Calculated properties

## Sn3PbSi [R3m], on the lattice of Sn3GeSi
r²SCAN+SOC results
DOS within ~0.2 eV of E_F: 0.073 states/eV per atom

## W2Ru3Ag3 [Amm2], lattice fixed to that of W2Ru3Ir3
r2SCAN results
nearest-neighbor distance averaged over all atoms: 2.609 Å
avg. NN distance at the Ag site (12 neighbors): 2.731 Å

## AlSeI [C2/m]
DD-r²SCANH results
computed minimum direct band gap: 3.847 eV

## CuGePO [R3m]
PBEsol results
heat of formation: -0.42 eV/atom

## Ta2Ge [I4/mmm]
HSEsol results
lowest optical phonon frequency at Γ (imaginary shown as negative): 174.5 cm-1

## VAu5 [P2/m], (001) in-plane biaxial strain of +1.5%
HSE06 results
DOS within ~0.4 eV of E_F: 0.275 states/eV per atom
largest atomic spin magnetic moment: 2.679 μB
strain energy E_s: 2.702 meV atom⁻¹
average in-plane stress (tensile positive): 1.658 GPa

## ordered In0.25Ga0.75P [P3m1]
HSE12 results
computed minimum direct band gap: 1.998 eV

## Mo3Mn [Cmmm]
r²SCAN+rVV10 results
magnetic moment per atom: 0.62 Bohr magnetons per atom

## ordered In0.75Ga0.25Se0.75S0.25 [Cm], at 6 gigapascals
r²SCAN+D3(BJ) results
lowest optical phonon frequency at Γ (imaginary shown as negative): 44.58 cm-1

## ZrTi2Ni3Si3 [P3m1], lattice fixed to that of ZrTi2Pt3Si3
PBEsol results
lowest optical phonon frequency at Γ (imaginary shown as negative): 98.09 cm-1

## HSbS2 [C2/m], +2.4% biaxial strain in the (010) plane
MACE-MPA-0+D3(BJ) (machine-learned potential) results
strain energy E_s: 2.840 meV atom⁻¹
average in-plane stress (tensile positive): 0.773 GPa

## ZrNbRuN3 [P6322]
PBEsol results
bulk modulus K: 287 GPa

## BaB2HfO6 [R-3c]
AM05 results
hole effective mass (harmonic mean over directions): 4.133 mₑ

## TaMn4Pt [F-43m]
r2SCAN results
ρ_calc: 13.34 g cm⁻³
nearest-neighbor distance averaged over all atoms: 2.440 Å
length of lattice vector a: 6.670 Å
avg. NN distance at the Pt site (16 neighbors): 2.790 Å

## MoNb5N6 [P-62m]
rev-vdW-DF2 results
heat of formation: -1.24 eV/atom

## OsNi5 [Cmmm]
LDA results
computed VBM–CBM gap: 0.00 eV

## ordered Mg2Si0.5Ge0.5O4 [P3m1]
r²SCAN50 results
computed VBM–CBM gap: 9.44 eV

## HfMoNiSi2 [I-4m2]
vdW-DF-C09 results
DOS within ~0.2 eV of E_F: 0.720 states/eV per atom

## CdPb3SSeTe2 [Cm]
r2SCAN results
remark: without LO-TO splitting
ω_max(Γ): 227 cm-1

## InGaAlN3 [P63mc]
r2SCAN results
hole effective mass (harmonic mean over directions): 0.528 mₑ

## ordered HfCuSiAs0.5P0.5 [P4mm]
LAK results
computed VBM–CBM gap: 0.00 eV

## Sr3PbSe4 [P4/mmm]
TPSS results
remark: doubtful: it includes the strain energy of another functional's geometry
heat of formation: -1.79 eV/atom

## CrMn2Pt [P4/mmm]
PBEsol results
remark: doubtful
computed VBM–CBM gap: 0.00 eV

## ScCu2Si2 [Fmmm]
PBEsol results
DOS within ~0.4 eV of E_F: 0.249 states/eV per atom
maximum phonon frequency at Γ (simulation cell): 522.5 cm-1

## Sc2ZrGaC [P4/mmm]
r2SCAN results
lowest optical phonon frequency at Γ (imaginary shown as negative): 131.5 cm-1

## ordered Cd0.25Mg0.75Se0.25Te0.75 [Amm2]
PBEsol+D3(BJ) results
cell volume per atom: 30.6 Å³/atom

## CsRbSbF5 [Amm2], +1.6% biaxial strain in the (100) plane, other dimensions held
PBEsol results
computed VBM–CBM gap: 4.68 eV

## SrZrSi2O7 [C2], (001) in-plane biaxial strain of +1%
r2SCAN results
strain energy E_s: 1.673 meV atom⁻¹
average in-plane stress (tensile positive): 2.079 GPa

## Ag2CaSiTe4 [I-42m]
r2SCAN results
lowest optical phonon frequency at Γ (imaginary shown as negative): 14.30 cm-1

## MgLaZnIn2 [I-4m2]
r2SCAN results
c-axis resistivity–mean free path product: 34.19 10⁻¹⁶ Ω m²

## YIn5O9 [Cm]
WC results
remark: doubtful: it includes the strain energy of another functional's geometry
energy relative to the composition-weighted average of Y2O3 and In2O3 in their C2/m forms: -0.979 meV atom⁻¹

## Mg3Cd3Se2Te4 [P3m1]
AM05+U results
cell volume per atom: 31.7 Å³/atom